Simulation summary

SevenNet-l3i5 (machine-learned potential) gives Ba2ScHfO6 [#225] an isotropic shear modulus μ (Hill approximation) of 68.33 GPa, a polycrystalline Young's modulus (Hill) of 175.8 GPa, a single-crystal elastic constant C11 of 242.7 GPa, a single-crystal elastic constant C12 of 84.82 GPa, a single-crystal elastic constant C44 of 62.06 GPa and a Poisson's ratio (Hill) of 0.287.
GFN1-xTB (tight binding) predicts that Ge2Si [Imm2] (-3% uniaxial strain along [001]) has a volume per atom of 23.3 A^3/atom.
r2SCAN+D3(BJ) gives Ti3S3Se2Te [#146] (under an applied pressure of 1 GPa) a lowest ω_opt(Γ) (< 0 if imaginary) of 105.2 1/cm.
MACE-MPA-0 (machine-learned potential) gives CoPdNi4 [#216] a lowest ω_opt(Γ) (< 0 if imaginary) of 27.78 1/cm.
LDA (VWN) gives NiAu2Si [I4/mmm] an electronic density of states near the Fermi level (within about 0.2 eV) of 0.568 states/eV per atom and a mean magnitude of the group velocity on the Fermi surface of 5.277 10⁵ m/s.
r²SCAN predicts that Y4AsS3 [#139] has a resistivity ρ at 300 K of 21.7 μΩ·cm.
PBEsol predicts that CaPdAu4 [#38] has a volume per atom of 19.6 A^3/atom.
B3LYP gives strontium metaborate (SrB2O4) [#66] (remark: without LO-TO splitting) an ω_max(Γ) of 1239 1/cm.
r²SCAN predicts that V2GaC MAX phase (under uniaxial strain of +3.6% in the [11-20] direction) has a lattice constant c of 12.63 angstrom, a volumetric mass density of 6.346 g/cm3, a ⟨d_NN⟩ of 2.172 angstrom, a shortest V–X distance (X in the first shell) of 2.001 angstrom, a longest V–X distance (X = first-shell neighbor) of 2.034 angstrom and a mean transverse normal strain of -0.791 %. Experiment gives unstrained V2GaC (MAX phase, P63/mmc) a = 2.93, c = 12.84 Å. Experiment gives unstrained V2GaC (P63/mmc) a density of 6.39 g/cm³ (theoretical density from lattice parameters).
PET-OMat-S (machine-learned potential) predicts that vanadium pentasulfide (V2S5) [#15] has an incompressibility of 63 GPa.
r²SCAN gives Mg3ZnTe4 [#215] a lowest ω_opt(Γ) (< 0 if imaginary) of 57.90 1/cm, a one-third of the trace of the high-frequency dielectric tensor of 5.566, an isotropically averaged refractive index n(λ → ∞) of 2.359 and a birefringence n_∥ − n_⊥ relative to the optic axis of 0.000.
HSE06+D3(BJ) gives Al2S3 [C2/m] (-1% biaxial strain in the (001) plane) a theoretical band gap of 3.23 eV. In the lab, unstrained Al2S3 (α, P61) shows a band gap of 4.1 eV (300 K).
r²SCAN predicts that BaLuF5 [#123] has an E_f of -4.31 eV per atom.
r²SCAN predicts that Sn2Pb5Si [#156] has a volume per atom of 37.1 A^3/atom.
r2SCAN+D3(BJ) predicts that 1T-tin diselenide (under uniaxial strain of +0.75% in the [1-100] direction) (remark: without LO-TO splitting) has an ω_max(Γ) of 250 1/cm.
PET-OMat-S (machine-learned potential) predicts that Y3CoZn2 [#123] has a volume per atom of 21.5 A^3/atom.